[r2SCAN+rVV10] wurtzite GaN with Sr on 16.7% of the cation sites and Sn on 16.7% of the cation sites, stress-free, one quasi-random Ga32Sr8Sn8N48 cell (remark: the gap is narrow, which makes responses unsure): average Born effective charge of Ga perpendicular to the c axis = 2.73 e, average Born effective charge of Ga along the c axis = 2.80 e, average Born effective charge of Sr perpendicular to the c axis = 2.28 e, average Born effective charge of Sr along the c axis = 2.32 e, average Born effective charge of Sn perpendicular to the c axis = 3.27 e, average Born effective charge of Sn along the c axis = 3.43 e